Computed values

Within r²SCAN with HSE06 band edges, Ti on Ta's site in AlTaO4 (space group C2/m) is found to have a ZPL of the conduction-band-to-defect transition (initial charge state 0) of 4.44 eV, a Franck-Condon shift dFC for capture of an electron by a center of charge 0 of 1.32 eV, a mean phonon energy Eph for capture of an electron by the 0 charge state of 69 meV, a lower bound on the electron–phonon coupling strength (Huang–Rhys S) for electron capture at defect charge 0 of 19.2, a classical barrier for electron capture by multiphonon emission at a center of charge 0 of 1.84 eV and an emission peak energy for radiative electron capture in charge state 0 of 3.12 eV.

Within r²SCAN, the (010) surface of BaTeO3 (space group P21/m) (ending in O over BaTeO) is found to have a Δz of surface O (positive away from the slab center) of -0.33 Å.

A random solid solution of Zr0.75Sc0.25Ni2Sn (space group Fm-3m) was studied in r²SCAN, where its enthalpy of mixing equals -0.7 meV/atom, its solid-solution interaction parameter W equals -0.015 eV per shared site, its mass density equals 8.57 g/cc and its volume in excess of the Vegard's law prediction equals 0.2 %.

Within r²SCAN, a self-trapped electron in Ruddlesden-Popper Ba2ZrO4 (space group I4/mmm) (remark: no self-trapped carrier was found) is found to have a polaron stabilization energy of 0.00 eV.

Within r²SCAN with HSE06 band edges, F on Se's site in AgCuGa2Se4 (space group I-4) (in the growth that favours it most) is found to have a charge-state +1 formation energy (EF at the VB maximum) of 0.71 eV and a charge-state -1 formation energy (EF at the VB maximum) of 2.83 eV.

N incorporated on the O sublattice (NO) in MoTeO6 (space group R-3) (in equilibrium with the phases into which the crystal would decompose) was studied in r²SCAN with HSE06 band edges, where its charge-state +3 formation energy (EF at the VB maximum) equals -1.17 eV, its charge-state +2 formation energy (EF at the VB maximum) equals 0.69 eV and its charge-state -1 formation energy (EF at the VB maximum) equals 6.61 eV.

The (021) face of ScNiGa2 (space group Cmcm) (top layer Sc, then Ga) was studied in r²SCAN, where its WF equals 3.9 eV.

The (110) surface of Ba2RhO4 (space group I4/mmm) (ending in half a plane of O over Ba2RhO2) was studied in r²SCAN, where its WF equals 4.2 eV.